Calculated properties

* tetragonal intermetallic Hf$_{2}$ZrRh (space group No. 123): r2SCAN nearest neighbours (Hf–Rh) 2.82 Å, nearest neighbours (Hf–Zr) 3.11 Å
* La5SbS4 (space group Immm): r2SCAN+rVV10 nearest neighbours (La–S) 2.92 Å, nearest neighbours (La–Sb) 3.02 Å
* triclinic C$_{14}$H$_{13}$CuN$_{3}$OS (space group No. 2): r2SCAN+rVV10 nearest neighbours (N–Cu) 1.91 Å
* RbIrIO6 (space group P312): r2SCAN nearest neighbours (I–O) 1.93 Å, nearest neighbours (Ir–O) 1.99 Å, nearest neighbours (Rb–O) 2.88 Å